DFT results

CaZr2TeO8 [Cmmm], Ca vacancy by r2SCAN with HSE06 band edges (remark: further charges may be stable) → emission FWHM at 300 K for electron capture in charge state -1 0.79 eV